Simulation summary

According to hybrid DFT (HSE06), an Y-on-Hf substitution next to a Sr-on-Hf substitution (Y_Hf–Sr_Hf) in ferroelectric orthorhombic hafnium oxide (charge 0, spin 1/2, about C1 symmetry, nucleus: Hf with 7 O at 2.06 to 2.20 Å, 2.12 Å from the atom with the most spin) (remark: a lower, rearranged state exists; the electron may be partly the host's own; the isotropic part lacks core polarization) has an isotropic hyperfine coupling constant of ¹⁷⁷Hf of -21.5 MHz and an axial part (A∥ − A_iso)/2 of the ¹⁷⁷Hf hyperfine tensor of 0.61 MHz.